vdW-DF-C09 run on alpha-WSi₂(110) slab, film thickness 11.4 Å finished: calculated band gap E_g = 0.00 eV; vs measured: WSi2 (hexagonal, P6222): band gap 0.4 eV (film, thermal gap from intrinsic region above 800 K, metastable phase, sheet resistivity vs temperature)
DFT (r2SCAN) run on Si₃C₂Ge (P2₁, no. 4) finished: lattice constant a = 3.288 Å, cell parameter along the b axis = 5.543 Å, unit cell dimension c = 8.884 Å
PBE+D3(BJ) run on SnMoSe2S2 (Pm) finished: mean atomic volume = 21.3 A^3/atom
PW91 run on Ba₂ZrMnO₆ (P4/mmm, no. 123) (remark: not the ground state) finished: magnetic moment = 0.30 μB/atom
PET-MAD-S 1.6+D3(BJ) (machine-learned potential) run on rhombohedral ZnIn2S4 (R3m), sheet, 2 layers finished: cleavage energy E_cl = 0.60 J/m2
PET-OMAD-S (machine-learned potential) run on Cs₂Au₂Br₃Cl₃(110) slab (Fmm2, no. 42), film thickness 16.1 Å finished: surface energy σ = 0.08 J/m2
PET-OMat-S (machine-learned potential) run on NiCu(001) slab (P4/nmm, no. 129), film thickness 14.1 Å finished: surface energy σ = 1.67 J/m2
DFT-PBEsol run on MoPt2-type VPt2 (Immm), (001) surface, 12.6 Å film finished: calculated band gap E_g = 0.00 eV
PET-OMat-S (machine-learned potential) run on Al₄P₂AsSb (Pmm2, no. 25) finished: formation energy from the elements = -0.43 eV atom⁻¹
DFT (LDA) run on layered hexagonal AlN(112̄0) slab (P6₃/mmc, no. 194), film thickness 8.3 Å finished: valence band maximum below the vacuum level = 4.98 eV; vs measured: AlN (P63mc): ionisation energy 9.5 eV (air-exposed epitaxial film, unchanged after sputter and anneal, synchrotron ARUPS)
DFT-PBEsol run on V₂O₅, (010) film, approx. thickness 12 Å, Se instead of the outermost O finished: mean nearest-neighbor separation = 1.760 Å, thickness between the outermost atoms = 11.92 Å, substituent–host NN distance in the slab = 2.343 Å
DFT-PBEsol run on SrCuSb (P6₃/mmc, no. 194), tin substituting for antimony, site fraction 1/8 (remark: doubtful) finished: substitution energy = 0.77 eV
PW91 run on Sn₂GeSi₅ (Cm, no. 8), neutral tin vacancy (next to 1 Ge, 2 Si and 1 Sn), supercell size: 32 atoms, reference: pure elements (remark: doubtful: it includes the strain energy of another functional's geometry) finished: E_form = 1.97 eV
DFT (LDA) run on BN (P6̄m2, no. 187), neutral nitrogen vacancy (site 1 of 2), B-rich environment, 36 atoms per supercell (remark: doubtful: it includes the strain energy of another functional's geometry) finished: E_form = 5.33 eV
DFT-PBE run on MgHfOs₂C₄ (P4mm, no. 99) finished: density of electronic states g(E) within roughly 0.4 eV on either side of the Fermi level = 0.475 states/eV per atom
DFT-PBE run on Sn₃SeS₂O₃, sheet (remark: doubtful) finished: electron affinity = 5.09 eV
DFT-PBE run on SnS, sheet finished: valence band maximum below the vacuum level = 4.43 eV
MACE-MPA-0 (machine-learned potential) run on ScInN₂(112̄0) slab (R3̄m, no. 166), film thickness 8.2 Å finished: surface energy σ = 1.77 J/m2
hybrid DFT (HSE06) run on wurtzite ZnTe (P63mc), (11-20) surface, 6.5 Å film finished: valence band maximum below the vacuum level = 6.02 eV; vs measured: ZnTe (F-43m): ionisation energy 5.79 eV
DFT (LDA) run on W2S3Se (P-3m1), neutral Se vacancy, 36-atom cell (remark: doubtful) finished: calculated largest E_g near the Fermi energy = 0.341 eV
PBEsol+D3(BJ) run on CuAu-ordered InGaSb₂ (P4̄m2, no. 115) finished: mean atomic volume = 31.0 A^3/atom
DFT-PBE run on AlPO₄(001) slab (P2₁, no. 4), film thickness 9.0 Å finished: electron affinity = 4.08 eV
DFT (r2SCAN) run on NaCl-type LiH(001) slab, film thickness 10.1 Å finished: electron affinity = 1.44 eV
hybrid DFT (HSE06) run on Sn3GeSe4 (Cm), sheet, 2 layers (remark: doubtful) finished: electron affinity = 3.42 eV